Relaxed structures from a DFT study of the aqueous cleavage of the Ga-P bond of Ga(OH)2(H2O)-PH2 (a cluster model of GaP) by H3PO4; 6 further explicit waters

They can include metastable forms and fragments. Learned potentials proposed many of the starting structures.

The reactants' complex (1 Ga, 21 H, 13 O and 2 P atoms, singlet), relaxed in B3LYP-D4 in a continuum of water:
37
pbc="F F F"
O 0.18 -0.283 -2.157
Ga -1.451 -0.645 -1.165
O -2.224 1.06 -1.056
O -0.692 -0.739 0.64
P -2.605 -2.518 -1.879
O 1.69 3.645 0.457
P 0.852 2.362 0.013
O 1.417 1.907 -1.309
O -0.616 2.935 -0.179
O 0.847 1.322 1.116
O 3.659 0.23 -1.169
O 2.979 -0.319 1.5
O -3.939 1.117 1.067
O 2.113 -1.961 -1.858
O -2.584 -0.804 2.406
O 1.507 -2.577 0.771
H 0.903 -1.006 -2.083
H -2.676 1.317 -1.874
H -0.103 0.052 0.875
H -1.405 -0.816 1.364
H -3.353 -2.594 -0.672
H -1.585 -3.401 -1.43
H 1.503 3.957 1.359
H 0.638 0.575 -1.895
H -1.269 2.24 -0.527
H 3.632 0.031 -0.208
H 2.925 0.878 -1.277
H 2.235 0.334 1.444
H 3.442 -0.13 2.33
H -3.341 1.158 0.277
H -3.864 1.987 1.489
H 1.921 -2.311 -0.953
H 2.783 -1.251 -1.692
H -3.095 -1.628 2.382
H -3.169 -0.114 1.992
H 0.639 -2.127 0.764
H 2.106 -1.886 1.135

The products' complex (1 Ga, 21 H, 13 O and 2 P atoms, singlet), relaxed in B3LYP-D4 in a continuum of water:
37
pbc="F F F"
O -0.272 -2.846 1.119
Ga 0.682 -1.533 0.112
O 1.94 -2.262 -0.97
O 1.434 -0.432 1.484
P 2.65 0.628 -2.82
O -1.655 1.193 0.5
P -1.845 0.183 -0.623
O -0.488 -0.559 -0.913
O -2.145 0.962 -1.984
O -2.975 -0.794 -0.425
O -0.487 2.976 -2.494
O -0.609 0.508 2.814
O -2.491 -3.353 -0.059
O 0.25 3.027 0.141
O -0.942 -2.088 3.501
O 2.55 1.618 0.436
H -0.531 -2.573 2.067
H 2.561 -2.823 -0.481
H 1.935 0.376 1.084
H 0.724 -0.043 2.09
H 2.788 1.502 -3.93
H 3.435 -0.416 -3.37
H -0.941 -1.107 3.379
H -0.481 2.374 0.339
H 0.264 2.742 -3.06
H -1.5 1.701 -2.2
H 1.401 0.093 -3.218
H -0.53 1.28 3.393
H -1.09 0.804 1.985
H -2.368 -3.786 -0.918
H -2.716 -2.396 -0.265
H 0.058 3.819 0.666
H -0.107 3.108 -1.591
H -1.141 -3.127 0.65
H -1.862 -2.327 3.697
H 1.758 2.211 0.355
H 2.75 1.362 -0.488

An intermediate (1 Ga, 21 H, 13 O and 2 P atoms, singlet), relaxed in B3LYP-D4 in a continuum of water:
37
pbc="F F F"
O -1.275 -1.494 0.535
Ga -0.913 -0.878 -1.289
O 1.032 -1.779 -1.138
O 0.811 -2.853 1.411
P -1.574 -2.1 -3.157
O 1.705 2.572 -1.531
P 1.1 1.454 -0.562
O 2.171 0.423 -0.24
O 0.534 2.202 0.629
O -0.037 0.785 -1.396
O -2.676 0.288 -1.121
O -2.07 0.192 2.342
O 2.615 1.513 -3.815
O -2.148 2.298 0.546
O 2.29 -0.777 2.208
O 0.42 1.092 3.067
H -1.602 -0.822 1.228
H 1.614 -1.027 -0.818
H 1.398 -2.154 1.82
H 1.07 -2.441 -0.416
H -2.925 -2.249 -2.741
H -1.151 -3.348 -2.625
H 2.069 2.192 -2.381
H 0.805 -3.615 2.01
H 2.32 -0.34 1.319
H -3.447 -0.193 -0.78
H -2.548 1.082 -0.525
H -1.219 0.468 2.761
H -2.317 0.982 1.814
H 1.978 0.841 -4.108
H 3.439 1.019 -3.674
H -1.154 2.378 0.555
H -2.506 3.193 0.454
H -0.556 -2.048 0.959
H 1.687 -0.185 2.71
H 0.554 1.763 3.753
H 0.507 1.565 2.194

An intermediate (1 Ga, 21 H, 13 O and 2 P atoms, singlet), relaxed in B3LYP-D4 in a continuum of water:
37
pbc="F F F"
O 1.039 -1.897 -0.36
Ga -0.693 -0.914 -0.916
O -0.424 -1.292 -2.692
O -2.567 -0.057 -1.112
P -1.774 -2.651 0.435
O 1.252 2.11 1.354
P -0.196 1.553 0.958
O -0.712 0.615 2.038
O 0.05 0.727 -0.36
O -1.047 2.764 0.678
O 1.145 -1.415 2.258
O -2.251 2.511 -1.703
O 3.209 -0.519 -1.149
O 1.859 1.555 -2.225
O 3.218 0.285 1.469
O -3.332 0.193 1.449
H 1.137 -1.806 0.636
H 3.376 -0.008 0.538
H -2.989 0.014 -0.21
H -2.493 0.896 -1.426
H -1.567 -2.571 1.82
H -3.168 -2.755 0.317
H 4.074 0.584 1.813
H 1.975 1.426 1.424
H 1.965 -0.88 2.207
H 0.426 -0.733 2.268
H -1.323 -3.944 0.122
H -1.823 2.704 -0.822
H -3.079 3.013 -1.705
H 3.93 -0.886 -1.683
H 2.846 0.26 -1.648
H 2.214 2.42 -1.972
H 1.146 1.366 -1.568
H 1.852 -1.458 -0.733
H -1.157 -0.964 -3.232
H -2.404 0.303 1.788
H -3.713 -0.548 1.942

An intermediate (1 Ga, 21 H, 13 O and 2 P atoms, singlet), relaxed in B3LYP-D4 in a continuum of water:
37
pbc="F F F"
O 0.163 -0.178 1.55
Ga 1.104 -0.291 -0.258
O 2.764 -0.472 0.65
O 0.824 -2.308 -0.294
P 2.123 -0.403 -2.638
O -0.722 2.252 -1.876
P -1.518 0.992 -1.604
O -0.584 -0.185 -1.219
O -2.256 0.518 -2.966
O -2.654 1.149 -0.608
O -2.246 3.007 1.323
O 0.285 2.458 2.056
O -2.452 -0.691 1.285
O 1.335 1.775 -0.36
O -1.677 -3.057 0.176
O 2.894 -3.03 1.297
H 0.217 0.743 1.916
H 3.499 -0.079 0.158
H 1.449 -2.77 0.321
H -0.107 -2.624 -0.093
H 1.681 -1.485 -3.424
H 1.785 0.672 -3.484
H -2.063 -2.261 0.62
H 1.126 2.18 0.517
H -2.41 2.36 0.586
H -1.642 0.398 -3.709
H 3.512 -0.476 -2.869
H -0.644 2.752 1.842
H 0.564 2.944 2.845
H -2.641 0.002 0.588
H -3.08 -0.547 2.008
H 0.612 2.113 -0.978
H -2.364 3.882 0.923
H -0.811 -0.39 1.512
H -1.767 -3.778 0.817
H 2.999 -2.045 1.148
H 2.7 -3.128 2.241

The products' complex (1 Ga, 21 H, 13 O and 2 P atoms, singlet), relaxed in B3LYP-D4 in a continuum of water:
37
pbc="F F F"
O -0.206 -1.737 0.368
Ga 0.755 0.048 0.438
O 2.114 -0.832 1.461
O -0.22 0.656 2.16
P -0.683 -0.665 -3.559
O -1.92 2.232 0.971
P -1.92 1.617 -0.424
O -0.615 0.818 -0.668
O -1.84 2.896 -1.417
O -3.138 0.8 -0.778
O 0.801 -2.819 2.661
O 1.769 1.837 0.557
O -2.778 -1.768 -0.203
O 0.227 3.847 1.256
O 3.41 -2.23 -0.407
O 1.756 -0.328 -1.309
H -1.191 -1.74 0.162
H 2.67 -0.194 1.93
H -0.971 1.267 1.879
H -0.62 -0.085 2.644
H -0.904 -1.179 -4.863
H -1.804 -1.291 -2.963
H -1.918 2.655 -2.355
H -0.635 3.354 1.208
H 1.404 -2.069 2.405
H 3.062 -3.134 -0.433
H -1.316 0.583 -3.786
H 1.211 2.634 0.83
H 2.188 2.075 -0.286
H -2.906 -2.277 -1.018
H -2.967 -0.818 -0.454
H 0.338 4.085 2.189
H 0.353 -2.523 3.467
H -0.055 -2.268 1.188
H 3.023 -1.823 0.418
H 2.372 -1.104 -1.205
H 1.153 -0.518 -2.062

The reactants' complex (1 Ga, 21 H, 13 O and 2 P atoms, singlet), relaxed in B3LYP-D4 in a continuum of water:
37
pbc="F F F"
O -0.073 -0.858 -1.744
Ga -1.835 -1.235 -1.035
O -2.556 0.475 -1.075
O -1.503 -1.558 0.859
P -2.813 -3.057 -2.093
O 0.885 3.831 -0.468
P 0.367 2.333 -0.371
O 0.689 1.567 -1.635
O -1.207 2.497 -0.231
O 0.947 1.763 0.905
O 2.732 -0.225 1.02
O 1.409 -1.436 3.178
O 1.912 -2.182 -0.64
O 0.059 5.175 -2.6
O -0.672 0.345 2.447
O 0.371 -3.283 1.397
H 0.681 -1.41 -1.371
H -3.501 0.499 -0.862
H -1.244 -0.771 1.436
H -0.1 0.959 1.903
H -3.835 -3.187 -1.112
H -1.941 -3.984 -1.458
H 0.567 4.329 -1.278
H 0.23 0.125 -1.703
H -1.752 1.694 -0.549
H 3.631 0.135 1
H 2.119 0.556 0.924
H 2.019 -1.041 2.516
H 0.636 -0.835 3.144
H 2.331 -1.473 -0.082
H 0.963 -3.102 0.634
H 0.123 4.621 -3.395
H -0.884 5.394 -2.531
H -1.321 0.901 2.903
H 2.61 -2.53 -1.216
H 0.773 -2.749 2.127
H -0.819 -2.285 1.055
